* tetragonal MgAuZn (001) (space group P4/nmm): r2SCAN work function 3.59 eV
* rhombohedral BiTiSe₂ (01-12) (space group R-3m): r2SCAN+rVV10 work function 4.51 eV
* cubic RhIrP (110) (space group F-43m): r2SCAN work function 4.93 eV
* tetragonal TaNb₉O (001) (space group P4/mmm): r2SCAN work function 3.63 eV
* Zr2Nb (space group P-3m1), (01-12) surface: r2SCAN work function 3.53 eV
* orthorhombic Nb₃CuB₃ (001) (space group Cmcm): r2SCAN work function 4.29 eV
* rhombohedral Lu₂AsTe (10-17) (space group R-3m): r2SCAN+rVV10 work function 3.54 eV
* tetragonal ScMnPd₂ (111) (space group P4/mmm): r2SCAN work function 4.06 eV
* tetragonal Ti₄NbN₅ (310) (space group I4/m): r2SCAN work function 2.80 eV
* Fe3Zn (space group Fm-3m), (110) surface: r2SCAN work function 4.78 eV
* tetragonal Zr₅N₄ (130) (space group I4/m): r2SCAN work function 2.70 eV
* hexagonal chromium dinitride (10-11) (space group P6₃/mmc), treated as non-magnetic: r2SCAN work function 4.36 eV